First-principles data

## Li2AuCl3 in C222
HSE06 results
volume: 23.6 Å³ per atom

## Y4MgNi2Bi in I4/mcm
r2SCAN results
density: 5.98 g/cm³
energy above competing phases: -15 meV/atom
cohesive energy: 4.24 eV/atom
states at Fermi level: 0.84 per eV per atom

## KHgPb in P63/mmc
r2SCAN results
shear modulus: 13 GPa
Young's modulus: 31 GPa

## AgPd2SnSe4 in R-3m
r2SCAN results
bulk modulus: 81 GPa